## InGaS₃ (space group R3c)
DFT (PBEsol) results
remark: without LO-TO splitting
highest-frequency Γ mode without LO–TO splitting: 351 cm^-1

## Nb₄SiTe₄ (space group Pbam), free-standing 2D crystal, 1L nanosheet
PBE+D3(BJ) results
mean NN distance: 2.680 Å
distance between the outermost atomic planes: 7.523 Å
lattice parameter a: 4.812 Å
unit cell dimension b: 10.14 Å

## Pd₂Si (space group P31m), neutral vacant silicon site (Va_{Si}) (site 2 of 2), Si-rich environment, 27 atoms per supercell
DFT-LDA results
remark: doubtful: it includes the strain energy of another functional's geometry
E_form: 3.3 eV

## PdNi(112̄0) surface (space group R3̄m), 5.3 Å slab
EAM (force field) results
surface energy: 1.8 J m⁻²

## Sc₂O₃ (space group Pbcn)
r2SCAN meta-GGA results
formation energy: -3.8 eV atom⁻¹
lab value: Sc2O3 (Ia-3): formation enthalpy = -1909.9 kJ/mol, or -3.959 eV/atom (298 K)

## ordered LiTa₀.₅Nb₀.₅O₃ (space group R3)
PET-OMAD-S (machine-learned potential) results
atomic volume: 11 Å3/atom

## Bi2BrICl4, sheet
DFT (PBEsol) results
formation energy: -0.9 eV atom⁻¹

## ordered Sc₀.₅Ga₀.₅N(112̄0) surface (space group P3m1), 8.4 Å slab
DFT (PBE) results
ionization potential (IP): 4.1 eV

## Bi₂Te₃, phosphorus substitutional on tellurium (P_{Te}) (6-fold site) in a sheet, 1-in-21 replacement
optB86b-vdW results
remark: doubtful: it includes the strain energy of another functional's geometry
substitution energy: 1.6 eV

## tetragonal MgH₂(1 0 0) surface, 6.7 Å slab
r2SCAN+D3(BJ)-ATM results
surface energy: 0.8 J m⁻²

## ordered Mg₀.₂₅Cd₀.₇₅Se₀.₅Te₀.₃₇₅S₀.₁₂₅ (space group Cm)
MACE-MPA-0+D3(BJ) (machine-learned potential) results
Voigt–Reuss–Hill shear modulus: 12.67 GPa
Young's modulus (Voigt–Reuss–Hill average): 34.63 GPa
highest Γ-point phonon frequency of the simulation cell: 313.4 cm^-1
energy relative to the composition-weighted average of MgCd₃Se₂Te₂ and MgCd₃Se₂S₂ in their Pm forms: 5.426 meV/atom
Hill-averaged Poisson ratio: 0.366
polycrystalline longitudinal sound velocity: 3.463 km s⁻¹

## KNi₂Se₂(1 0 1) surface (space group I4/mmm), 3.7 Å slab
DFT (PBEsol) results
surface energy: 0.4 J m⁻²

## MoGeSi (space group I4mm)
r2SCAN meta-GGA results
atomic volume: 14 Å3/atom

## BiSbSeTe2 (space group R3m)
PBE+D3(BJ) results
atomic volume: 31 Å3/atom

## CrOCl (space group Pmmn)
HSE06 hybrid DFT results
largest local spin magnetic moment μ_spin: 2.909 Bohr magnetons

## B₂NP (space group P3m1)
DFT (PBE) results
computed minimum vertical band gap: 0.935 eV